Calculated properties

| crystal | space group | case | method | remark | result | measured |
|---|---|---|---|---|---|---|
| TiNbO4 | I-4m2, no. 119 | - | DFT (PBE) | doubtful: it includes the strain energy of another functional's geometry | formation energy from the elements -2.77 eV per atom | - |
| ordered MgIn1.5Al0.5O4 | R-3m, no. 166 | neutral point defect In_Mg, 28-atom cell, from the pure elements | WC | doubtful: it includes the strain energy of another functional's geometry | defect formation energy 3.70 eV | - |
| ordered Ge0.3Si0.7 | Imm2, no. 44 | point defect As_Si (site 2 of 4), 7.14% As | DFT (PBEsol) | - | lattice constant a 3.934 angstrom; unit-cell parameter b 19.42 angstrom; unit cell dimension c 5.497 angstrom; mean dopant–neighbour distance over the 4 closest atoms 2.472 angstrom; relative variation of the volume per atom 0.492 % | - |
| LiInSe2 (lithium indium diselenide) | Pna2_1, no. 33 | (010)-oriented surface, 8.4 Å film | rev-vdW-DF2 | doubtful: it includes the strain energy of another functional's geometry | E_surf 0.47 J/m^2 | - |
| grattarolaite (Fe3PO7) | - | neutral point defect V_O (3-fold site), 33-atom cell | DFT (PBE) | not the ground state | net magnetic moment of the simulation cell (spin only) 43 Bohr magnetons; largest atomic spin magnetic moment 4.006 Bohr magnetons | - |
| GeCSi6 | R3, no. 146 | point defect As_Ge, 1 in 4 | DFT (PBEsol) | doubtful: it includes the strain energy of another functional's geometry | ΔE_sub 0.45 eV | - |
| SnZnSe2 | R3m, no. 160 | 2D sheet, 1 layer | r2SCAN+D3(BJ) | doubtful | VBM depth below vacuum 6.44 eV | - |
| LiOH (lithium hydroxide) | P4/nmm, no. 129 | - | PBEsol+D3(BJ) | - | calculated largest spacing between adjacent energy levels near the Fermi level 4.218 eV; calculated HOMO-LUMO energy gap ΔE_HL 4.218 eV | - |
| G-phase Ta6Ni16Si7 | - | point defect Ge_Si (site 1 of 2), 1 in 7 | PET-OMat-S (machine-learned potential) | - | ΔE_sub 1.13 eV | - |
| Si6GeC3Sn2 | Cm, no. 8 | - | DFT (r2SCAN) | doubtful: the cell and its end members may not have kept one structure | energy relative to the composition-weighted average of Si3Ge2Sn and Si3C2Sn in their Cm forms -85.04 meV per atom | - |
| Sb2Se2Te | R3m, no. 160 | 2D sheet, 2 layers | PBE+D3(BJ) | doubtful | VBM depth below vacuum 4.57 eV | - |
| TaNbCN | R3m | (11-20) surface, 6.3 Å film | PET-OMat-S (machine-learned potential) | - | E_surf 2.48 J/m^2 | - |
| GaAs (gallium arsenide) | - | - | DFT (PBEsol) | - | formation energy from the elements -0.31 eV per atom | formation enthalpy -71 kJ/mol (298 K) |
| ordered ZrSe1.5S1.5 | Pm, no. 6 | 2D sheet, 1 layer | PBE+D3(BJ) | - | mean distance to the closest neighbouring atom 2.421 angstrom; vertical distance between the top and bottom atoms 6.271 angstrom; lattice constant a 3.677 angstrom; unit-cell parameter b 5.265 angstrom | - |
| ordered Sn0.25Si0.25Ge0.5 (10-10) surface | P6_3mc, no. 186 | 3.6 Å film, hydrogen-capped | DFT (PBE) | - | E_vac − E_CBM 3.60 eV | - |
| CsCl-type CoSi | Pm-3m | (110) surface, 5.8 Å film | DFT (PBEsol) | - | workfunction 5.02 eV | CoSi (P213): work function 4.87 eV (polycrystal) |
| CdSiNSb (11-20) surface | P3m1, no. 156 | 9.8 Å film | DFT (PBEsol) | doubtful: it includes the strain energy of another functional's geometry | E_surf 0.39 J/m^2 | - |
| MgSbSe3 | R-3, no. 148 | 2D sheet, 3 layers | r2SCAN+D4 | - | VBM depth below vacuum 6.22 eV | - |
| SnPtSe4 | P2/m, no. 10 | 2D sheet, 1 layer | rVV10 | - | VBM depth below vacuum 5.60 eV | - |
| AsP | - | neutral point defect As_P (site 3 of 3) in a sheet, 36-atom cell | DFT-LDA | - | E_vac − E_CBM 4.09 eV | - |
| HgZnO2 | P3m1 | - | HSE03 | - | calculated HOMO-LUMO energy gap ΔE_HL 0.184 eV | - |
| SnO2 | - | (001) film, about 8 Å thick, with Ge for the outermost Sn | GLLB-SC | - | calculated energy band gap 2.47 eV | - |
| 2H-SiC | P63mc | (10-10) surface, 13.3 Å film, hydrogen-capped | PBE+D3 | - | VBM depth below vacuum 4.97 eV | - |
| Fe2CoNi3B6 | Amm2, no. 38 | point defect Cu_Ni (site 2 of 2), 1 in 6 | DFT (PBEsol) | - | density of states N(E) averaged over approximately E_F ± 0.4 eV 0.485 states/eV per atom; spin polarization near the Fermi level -14.03 %; net magnetic moment of the simulation cell (spin only) 4.739 Bohr magnetons; largest atomic spin magnetic moment 1.081 Bohr magnetons | - |
| L10 AuCu | P4/mmm | (110) surface, 12.1 Å film | EAM (force field) | - | E_surf 1.42 J/m^2 | - |
| ordered Ni2Ge0.25Si0.75 | Pm, no. 6 | - | DFT (PBEsol) | - | density of states N(E) averaged over approximately E_F ± 0.4 eV 0.435 states/eV per atom | - |
| ordered Ge0.25Si0.75 | Pmc2_1, no. 26 | point defect Sb_Ge, 1 in 8 | DFT (PBEsol) | - | calculated HOMO-LUMO energy gap ΔE_HL 0.000 eV | - |
| WGeSi | I4mm, no. 107 | - | SevenNet-0 (machine-learned potential) | - | lowest zone-center optical phonon frequency (negative if imaginary) 103.0 cm-1 | - |
| Ti3AlN4 | P3m1, no. 156 | neutral point defect V_N (site 3 of 4), 32-atom cell, from the pure elements | DFT (PBE) | doubtful: it includes the strain energy of another functional's geometry | defect formation energy 4.02 eV | - |
| δ′-NbN | P63/mmc | - | DFT (PBEsol) | - | lattice constant a 2.958 angstrom; unit cell dimension c 5.504 angstrom; mass per unit volume 8.516 g/cm³; mean distance to the closest neighbouring atom 2.193 angstrom; minimum interatomic distance 2.193 angstrom | a = 2.965, c = 5.535 Å (δ', hexagonal); NbN (phase not stated): density 8.4 g/cm³ (298 K) |
| MgVPBr | P4/mmm | neutral V-on-Mg antisite, 32-atom cell, from the pure elements | DFT (PBE) | - | defect formation energy 1.08 eV | - |
| TaMoSe3Te | P3m1, no. 156 | neutral point defect O_i, 24-atom cell, from the pure elements | rVV10 | - | defect formation energy -1.65 eV | - |